Simulation summary

According to PBEsol+D3(BJ), KBaGaO3 (space group C2/m, No. 12) has a calculated band-gap energy of 2.3 eV.
According to DFT-HSE06, CaCuZn (space group Imma, No. 74) has a calculated band-gap energy of 0.0 eV.
At the DFT-r2SCAN level, SrPdAs (space group Cmcm, No. 63) shows a calculated band-gap energy of 0.0 eV.
At the HSEsol level, MgCd4S3Te2 (space group R3m) shows a calculated band-gap energy of 0.9 eV.
At the HSE03+SOC level, Hf2RuN3 (space group Immm) (on the lattice of Hf2NbN3) shows a calculated band-gap energy of 0.0 eV.
At the r²SCAN+rVV10 level, SrCuZnGa (space group R3m, No. 160) shows a calculated band-gap energy of 0.0 eV.
At the rSCAN level, MgBeGe2P4 (space group I-4, No. 82) (-3.6% biaxial strain in the (001) plane, other dimensions held) shows a calculated band-gap energy of 1.3 eV.
At the GW (G0W0@r²SCAN) level, MgHg2WN4 (space group I-42m) shows a calculated band-gap energy of 0.9 eV.
At the mBJ level, Hf2NbIrO8 (space group Cmm2, No. 35) shows a calculated band-gap energy of 1.2 eV.
According to DFT-PBEsol, Ti2CSb (space group R-3m, No. 166) has a calculated band-gap energy of 0.0 eV.
According to MS0, As4O5 (space group P2_1/m, No. 11) has a calculated band-gap energy of 2.2 eV.
According to DFT-HSE06, CdSeO4 (space group Pmn2_1, No. 31) (on the lattice of MgSeO4) has a calculated band-gap energy of 4.3 eV.
At the DFT-HSE06 level, MgSi4 (space group I4/m, No. 87) shows a calculated band-gap energy of 0.0 eV.
According to DFT-PBEsol, MgIn2Sc3Cu6 (space group Immm, No. 71) has a calculated band-gap energy of 0.0 eV.
At the DFT-r2SCAN level, Si (space group C2/m) (+3% biaxial strain in the (001) plane) shows a calculated band-gap energy of 0.2 eV. Measurements on unstrained Si (diamond, Fd-3m) find a band gap of 1.11 eV (298 K).
According to DFT-HSE06, ordered Sn0.25Si0.75 (space group Pmmn, No. 59) has a calculated band-gap energy of 0.8 eV.